Computed values

MgBi<sub>2</sub>O<sub>6</sub> (P-31m, #162); MACE-MPA-0 (machine-learned potential); elastic constant C44 37.51 GPa; Poisson's ratio (Hill average) 0.327; longitudinal speed of sound in a polycrystal 4.557 km/s; transverse speed of sound in a polycrystal 2.311 km/s; elastic Debye temperature 323.0 K
Au<sub>2</sub>AgSn (P4/mmm, #123); MACE-MPA-0 (machine-learned potential); elastic constant C44 17.04 GPa; Poisson's ratio (Hill average) 0.428